DFT results

| formula | symmetry | case | method | remark | result |
|---|---|---|---|---|---|
| CaCu2O4 | I41/a | - | HSE06 hybrid DFT | - | calculated maximum gap around the Fermi energy 2.034 eV; calculated HOMO-LUMO energy gap ΔE$_{HL}$ 2.034 eV |
| Y$_2$ScGa$_6$(10$\bar{1}$0) slab | P6/mmm | 12.7 Å thick | DFT (PBEsol) | - | surface energy per unit area 1.25 J m⁻² |
| Li7Mn5O12 | P2/m | Ru substituting for Mn (site 1 of 3), 1 in 10 | DFT (PBEsol) | - | a 4.894 Å; unit-cell edge length b 8.472 Å; lattice constant c 5.018 Å; doped-site bond distance d$_{avg}$, averaged over the 6 nearest neighbours 2.053 Å; ΔV/V (per-atom volumes) 1.298 % |
| Sr$_2$Ti$_2$Bi$_2$OF$_2$ | Fmmm | $\mathrm{Se_{Bi}}$, site fraction 1/8 | PBEsol+DMFT | - | highest long-lived on-site d-electron moment in the paramagnetic (PM) phase 0.382 μB; highest instantaneous on-site magnetic moment of the d electrons 1.537 μB |
| NbMo3S3Se5 | Cm | Bi substituting for S (next to 2 Mo and 1 Nb), 1 in 6 | optB88-vdW | doubtful: it includes the strain energy of another functional's geometry | energy of substitution 2.29 eV |
| Hf$_2$Ni(101) slab | I4/mcm | 10.0 Å thick | HSE06 hybrid DFT | - | workfunction 3.57 eV |
| Y$_2$Ni$_2$Se | R$\bar{3}$m | - | PET-OMat-S (machine-learned potential) | without LO-TO splitting | highest optical phonon frequency at Γ 272 cm-1 |
| Nb$_4$CuSi | P4/mcc | $\mathrm{Pt_{Cu}}$, site fraction 1/4 | r2SCAN meta-GGA | - | density of states N(E) averaged over approximately E$_F$ ± 0.4 eV 0.816 states/eV per atom |
| TiRh$_5$Ga$_4$(110) slab | P4/mmm | 4.2 Å thick | r2SCAN meta-GGA | - | surface energy per unit area 1.70 J m⁻² |
| LaMo$_{11}$Ir$_4$ | P1 | two solute atoms far from each other | r2SCAN meta-GGA | - | shortest La–La distance 4.712 Å |
| CsAuH$_3$ | I4/mmm | $\mathrm{Rb_{Cs}}$, site fraction 1/6 | DFT (PBEsol) | - | energy of substitution 0.09 eV |
| Sc$_8$GeAs$_5$ | I$\bar{4}$ | neutral $\mathrm{V_{Sc}}$ (site 2 of 2), 28 atoms/cell | HSE06 hybrid DFT | - | density of states N(E) averaged over approximately E$_F$ ± 0.4 eV 0.647 states/eV per atom |
| CaAs$_2$ | Pnma | - | DFT-LDA | - | volume per atom 21.5 Å3/atom |
| Tl$_2$HgGeBr$_6$ | R3 | $\mathrm{Pt_{Tl}}$ (site 1 of 2), site fraction 1/6 | r2SCAN meta-GGA | - | total magnetization of the cell 1 μB; largest atomic spin magnetic moment 0.505 μB |
| Ba2NdCu2NbO8 | P4/mmm | K substituting for Ba, 1 in 4 | DFT (PBEsol) | doubtful | energy of substitution 3.08 eV |
| Hf$_2$TiSSe$_5$ | P3m1 | - | HSE12s+SOC | - | calculated maximum gap around the Fermi energy 0.470 eV; calculated HOMO-LUMO energy gap ΔE$_{HL}$ 0.470 eV |
| Hf$_5$MoN$_6$(10$\bar{1}$0) slab | P$\bar{6}$2m | 9.2 Å thick | r2SCAN meta-GGA | - | mean nearest-neighbour distance 2.154 Å; slab thickness between the outermost nuclei 7.612 Å; shortest nearest-neighbor distance 2.047 Å |
| LiFeAl$_2$O$_6$(010) slab | C2/m | 4.2 Å thick | r2SCAN+rVV10 | not the ground state | largest atomic spin magnetic moment 2.689 μB |
| Zr$_2$TiS$_6$ | - | neutral $\mathrm{V_{Zr}}$ in a sheet, 27 atoms/cell | HISS | doubtful | conduction band minimum below the vacuum level 5.24 eV |
| MgZr$_3$Pt$_2$PdAl$_2$ | Amm2 | - | DFT-LDA | - | density of states N(E) averaged over approximately E$_F$ ± 0.2 eV 0.571 states/eV per atom |
| CdHgS$_2$(010) slab | Pmc2$_1$ | 14.3 Å thick | PET-OMat-S (machine-learned potential) | - | surface energy per unit area 0.16 J m⁻² |
| Zn$_3$S$_2$Te(100) slab | Imm2 | 9.9 Å thick | DFT (PBEsol) | - | VBM depth below vacuum 5.68 eV |
| Zr$_3$Pt$_3$AlGa$_2$ | Amm2 | - | DFT (PBEsol) | - | volume per atom 17.3 Å3/atom |
| YWN3 | Ama2 | (010) surface, 7.2 Å film | DFT (PBEsol) | - | calculated bandgap 1.60 eV |